Simulation summary

With GGA-PBEsol, we obtain for tetragonal Pd3NiS4 (P42/m) a formation energy of -0.45 eV per atom. Calculations on a (11-20)-oriented trigonal BaLaZn2Si2 surface (P-3m1) (t_film = 6.4 Å) with r²SCAN+SOC yield a work function of 3.36 eV. With MS0, we obtain for the (110) surface of K2MnH6 (Fm-3m) (8.6 Å film) a largest spin moment on one atom of 3.004 μB. With GGA-PBEsol, we obtain for strontium replacing barium in orthorhombic Ba2Pt4Ga3Sb (C222) (1-in-6 replacement) a substitution energy of -0.07 eV. Calculations on triclinic ordered LaSe1.75S0.25 (P1) with vdW-DF-cx (remark: doubtful: it includes the strain energy of another functional's geometry) yield a formation energy of -1.91 eV per atom. With GGA-PBEsol, we obtain for orthorhombic Li4SnO4 (Cmcm) a density of 3.700 g/cm³, a mean distance to the nearest neighbour of 1.946 Å, a lattice constant a of 8.163 Å, a lattice constant b of 7.276 Å, a lattice constant c of 6.362 Å and a mean distance from Sn to its 4 nearest neighbours of 1.975 Å. With r²SCAN-L, we obtain for fluorine replacing carbon (site 1 of 3) in rhombohedral Ti3MoC3N (R3m) (1-in-12 replacement) (remark: doubtful: it includes the strain energy of another functional's geometry) a substitution energy of -2.46 eV. Calculations on tetragonal Sc4Ni5Zn (P4/mmm) with r²SCAN yield a volume of 14.8 Å³ per atom.